r2SCAN + transition-state theory with a kT/h prefactor gives an O vacancy near the interface of SiO2 on Si0.75Ge0.25(001) strained to Si (5.7 Å into the amorphous SiO2 from interface 1, total charge +1, reaction: Si-H-Si → Si-Si + H on a nearby anion) (remark: one path at one site in one model; not checked against measurements) a log10 of the zero-point-corrected forward rate per second (at 125 °C) of -17.5 and a log10 of the zero-point-corrected forward rate per second (at 400 °C) of -4.8. r2SCAN + transition-state theory with a kT/h prefactor gives a regular near-interface Ge–Ge bond in GeO2/Ge(001) model 2 (0.0 Å into the Ge from interface 1, total charge 0, reaction: Ge-Ge + H2 → Ge-H + H-Ge) (remark: one path at one site in one model; not checked against measurements) a log10 of the zero-point-corrected forward rate per second (at 125 °C) of -13.4, a log10 of the zero-point-corrected forward rate per second (at 400 °C) of -2.4, a log10 of the zero-point-corrected reverse rate per second (at 125 °C) of -6.3 and a log10 of the zero-point-corrected reverse rate per second (at 400 °C) of 1.8. HISS + transition-state theory with a kT/h prefactor gives a near-interface C dangling bond with three Si back-bonds at SiO2 on both polar faces of 4H-SiC, in model 3 (0.8 Å into the 4H-SiC from interface 2, the C face, (000-1), of 4H-SiC against SiO2, total charge +1, reaction: C-H + H in a bond of the channel → bare C + H2) (remark: one path at one site in one model; the bonds that change differ from those named; the same calculation in HSE06 missed its lab check) a log10 of the zero-point-corrected forward rate per second (at 125 °C) of -16.7 and a log10 of the zero-point-corrected forward rate per second (at 400 °C) of -4.4.